gas-phase ligand-exchange reaction SiH3N(CH3)2 + SiCl(CH3)3 → SiH2ClN(CH3)2 + SiH(CH3)3 by transition-state theory with Eckart tunneling on ωB97M-V//ωB97X-D3(BJ) (remark: not checked against measurements) → log10 of the reaction probability per collision (100 °C, high-pressure limit) -28.5, log10 of the reaction probability per collision (200 °C, high-pressure limit) -23.8, log10 of the reaction probability per collision (300 °C, high-pressure limit) -20.7, log10 of the reaction probability per collision (400 °C, high-pressure limit) -18.5
the gas-phase protolysis Pt(CH3)2(CO)2 + HI → Pt(CH3)I(CO)2 + CH4 by transition-state theory with Eckart tunneling on ωB97M-V//ωB97X-D3(BJ) (remark: this method missed its lab check on rates) → log10 of the reaction probability per collision (100 °C, high-pressure limit) -13.2, log10 of the reaction probability per collision (200 °C, high-pressure limit) -11.3, log10 of the reaction probability per collision (300 °C, high-pressure limit) -10.1, log10 of the reaction probability per collision (400 °C, high-pressure limit) -9.2
the gas-phase protolysis Mo(OH)3Cl2 + H2O → Mo(OH)4Cl + HCl by transition-state theory with Eckart tunneling on ωB97M-V//ωB97X-D3(BJ) (remark: this method missed its lab check on rates) → log10 of the reaction probability per collision (100 °C, high-pressure limit) -7.4, log10 of the reaction probability per collision (200 °C, high-pressure limit) -6.9, log10 of the reaction probability per collision (300 °C, high-pressure limit) -6.5, log10 of the reaction probability per collision (400 °C, high-pressure limit) -6.2
gas-phase ligand-exchange reaction InH2(CH3) + SiH4 → InH3 + SiH3CH3 by transition-state theory with Eckart tunneling on ωB97M-V//ωB97X-D3(BJ) (remark: not checked against measurements) → log10 of the reaction probability per collision (100 °C, high-pressure limit) -22.4, log10 of the reaction probability per collision (200 °C, high-pressure limit) -18.5, log10 of the reaction probability per collision (300 °C, high-pressure limit) -16.0, log10 of the reaction probability per collision (400 °C, high-pressure limit) -14.2